Computed values

conversion of Ir(acac)(CO)2 to IrH(acac)Br(CO)2 by vapor-phase oxidative addition of HBr, acac: acetylacetonate / transition-state theory with Eckart tunneling on r²SCAN-D4//ωB97X-D3(BJ) (remark: the same calculation in ωB97M-V missed its lab check on rates; may be far slower at low pressure) / base-10 logarithm of the limiting high-pressure rate constant k_∞ in cm³ molecule⁻¹ s⁻¹ at 100 °C: -17.5 / base-10 logarithm of the limiting high-pressure rate constant k_∞ in cm³ molecule⁻¹ s⁻¹ at 200 °C: -16.6 / base-10 logarithm of the limiting high-pressure rate constant k_∞ in cm³ molecule⁻¹ s⁻¹ at 300 °C: -16.0 / base-10 logarithm of the limiting high-pressure rate constant k_∞ in cm³ molecule⁻¹ s⁻¹ at 400 °C: -15.6
the gas-phase ligand exchange HfF4 + BBr3 → HfBrF3 + BBr2F / transition-state theory with Eckart tunneling on ωB97M-V//ωB97X-D3(BJ) (remark: not checked against measurements; part of the path wasn't followed, so the barrier may be higher; overstated, as the saddle lies below the reactants) / base-10 logarithm of the limiting high-pressure rate constant k_∞ in cm³ molecule⁻¹ s⁻¹ at 100 °C: -12.7 / base-10 logarithm of the limiting high-pressure rate constant k_∞ in cm³ molecule⁻¹ s⁻¹ at 200 °C: -13.0 / base-10 logarithm of the limiting high-pressure rate constant k_∞ in cm³ molecule⁻¹ s⁻¹ at 300 °C: -13.2 / base-10 logarithm of the limiting high-pressure rate constant k_∞ in cm³ molecule⁻¹ s⁻¹ at 400 °C: -13.3